DFT results

Crystal; Symmetry; Method; Calculated excess of the optical onset over the energy gap [eV]; Optical absorption edge at 10 μm⁻¹ (direct transitions only) [eV]; 589 nm absorption coefficient due to k-conserving transitions [per μm]; Ideal solar conversion efficiency of a 0.5 micron thick PV cell without phonon-assisted absorption [%]
Ba₂TeS₄; P2₁/m, monoclinic; r2SCAN+rVV10 shifted to the HSE06 gap; 0.14; 2.60; 0.00; 14.9
RbPuGeSe₃; P2₁/m, monoclinic; r2SCAN+rVV10 shifted to the HSE06 gap; 0.23; 2.27; 5.5; 26.4
Ca4PS2Br; P2/m; r2SCAN shifted to the HSE06 gap; 0.36; 3.08; 1.6; 23.1
MnFe₂I₆Br₂; P3̄, trigonal; r2SCAN+U+rVV10 shifted to the HSE06 gap; 0.15; 2.18; 0.00; 18.3
Bi₄SnS₇; P2₁/m, monoclinic; r2SCAN+rVV10 shifted to the HSE06 gap; 0.52; 2.32; 5.2; 19.6
AuPuF₆; P1̄, triclinic; r2SCAN shifted to the HSE06 gap; 0.05; 2.86; 0.00; 10.5
Ca₂MgAsP; Cmc2₁, orthorhombic; r2SCAN shifted to the HSE06 gap; 0.44; 2.95; 0.00; 11.6
Na₂CeGeTe₄; P2/m, monoclinic; r2SCAN+rVV10 shifted to the HSE06 gap; 0.12; 1.35; 21; 24.3
CaMn₂Bi₂; P3̄m1, trigonal; r2SCAN+rVV10 shifted to the HSE06 gap; 0.34; 1.72; 21; 21.1
PtSnO₄; I4₁md, tetragonal; r2SCAN shifted to the HSE06 gap; 0.35; 3.48; 0.00; 4.8
CaLaAuTe₃; P2₁/m, monoclinic; r2SCAN+rVV10 shifted to the HSE06 gap; 0.72; 2.33; 5.7; 18.5
La₂MgNbO₆; P2₁/c, monoclinic; r2SCAN shifted to the HSE06 gap; 0.06; 1.89; 12; 19.1
Rb₂Hg₂Te₂Se; C2/m, monoclinic; r2SCAN+rVV10 shifted to the HSE06 gap; 0.29; 1.74; 13; 24.1
ordered HgI₀.₅Br₀.₅; I4mm, tetragonal; r2SCAN+rVV10 shifted to the HSE06 gap; 0.67; 3.04; 0.00; 3.1
Cs₂SnIBr₃; I4mm, tetragonal; r2SCAN+rVV10 shifted to the HSE06 gap; 0.00; 2.37; 9.3; 31.6
Rb₄KAg₃F₁₂; I4/mmm, tetragonal; r2SCAN shifted to the HSE06 gap; 0.05; 1.41; 57; 31.9